Computed values

hexagonal Y2AgSi3 (P-6m2, no. 187)
functional: r2SCAN
theoretical density: 5.14 g/cc
formation energy with respect to competing phases: 62 meV atom⁻¹
E_coh: 4.78 eV per atom
electronic density of states at the Fermi level N(EF): 0.44 per eV per atom

orthorhombic Tl2Sb2O(PO4)2 (Pbcn, no. 60)
functional: r2SCAN
theoretical density: 5.11 g/cc
E_coh: 4.58 eV per atom